First-principles data

## MgSnPAs (#24)
r2SCAN results
static dielectric constant: 11